amorphous In-Ga-Zn-O (In:Ga:Zn = 4:2:3), In atom (bonded to 5 O at 2.04 to 2.23 Å), sample 2, generated by quenching, no defect introduced | r2SCAN with semicore states (remark: such values missed their lab check, which had only other elements; a learned potential made the glass) | indium-115 quadrupolar coupling C_Q 171 MHz
amorphous In-Ga-Zn-O (In:Ga:Zn = 3:2:1), In atom (bonded to 6 O at 2.08 to 2.42 Å), sample 1, generated by quenching, no defect introduced | r²SCAN (remark: such values missed their lab check, which had only other elements; a learned potential made the glass) | indium-115 quadrupolar coupling C_Q -166 MHz | η_Q 0.44